First-principles data

According to HSE06, In8Al8Se7S9 (No. 2) has a calculated band gap Eg of 2.17 eV. At the r²SCAN level, In2Ti10N9 (No. 166) shows a calculated band gap Eg of 0.00 eV. At the a learned potential, on a structure that the potential relaxed and DFT didn't level, Sc3C2Bi2 (No. 166) shows a mean atomic volume of the structure optimised with a machine-learned potential and not with DFT of 19.44 Å^3/atom, a formation energy from a machine-learning potential on its own relaxed structure without DFT relaxation of -0.527 eV atom⁻¹ and a MLIP energy above competing phases (MLIP-relaxed structure, no DFT relaxation) of 142 meV/atom. According to HSE06, MgHg4TeSe4 (No. 82) has a calculated band gap Eg of 0.58 eV.